Simulation summary

Task: estimate the SevenNet-0 (machine-learned potential) result for ZnHgSe₂ in P3m1, no. 156 (lattice parameters set to HgZnS₂ values).
Answer: softest optical mode frequency at q = 0 (negative if unstable) 23.32 cm-1

Task: estimate the DFT-PBEsol result for SiWO₅ in I4mm, no. 107.
Answer: softest optical mode frequency at q = 0 (negative if unstable) -196.7 cm-1

Task: estimate the DFT (LDA) result for SbB2N3 in C2/m.
Answer: conduction-band effective mass 0.58 mₑ

Q: What does DFT-PBEsol give for Al₈ZrBa in C2/m, no. 12?
A: The mean atomic volume is 20.4 Å³/atom.